Simulation summary

clean MgO(100) surface, surface Mg atom (bonded to 5 O, and to F of the adsorbate; 0.1 Å above the adsorbate-free surface's top heavy atom; one of 4 alike) beside the adsorbed product of the step WF6 → WF5* + F*, at a coverage of 0.71/nm²; PBEsol ΔSCF on r2SCAN+rVV10 geometries (remark: its lab check passed, but had no case like this; the product may have lower forms); binding energy offset of the magnesium 2p3/2 photoemission peak from the substrate's own peak 0.65 eV